DFT results

## ruthenium metal (Ru) (Fm-3m, cubic), mode I cleavage on (100), cut across the 1.89 Å interlayer gap
r²SCAN results
remark: r2SCAN probably overstates the clean faces' magnetism
maximum atomic moment m_max at a rigid cleavage opening of 1.9 Å: 0.70 Bohr magnetons
maximum atomic moment m_max at a rigid cleavage opening of 2.6 Å: 0.84 Bohr magnetons
maximum atomic moment m_max at a rigid cleavage opening of 3.6 Å: 0.90 Bohr magnetons
largest magnetic moment on any atom after complete rigid separation: 0.91 Bohr magnetons

## tantalum mononitride (TaN) (P-6m2, hexagonal), unsupported Ø 0.57 nm nanowire with [10-10] axial orientation, made, 12 atoms/cell, cell formula Ta₆N₆
r²SCAN results
remark: magnetic here, unlike the bulk, perhaps spuriously; not relaxed again in its lowest spin state; another spin state competes
highest atom-resolved magnetic moment: 0.09 Bohr magnetons
lowest signed atom-resolved magnetic moment (positive along the largest moment): -0.07 Bohr magnetons
summed site magnetic moments Σm_i per 12-atom cell: 0.01 Bohr magnetons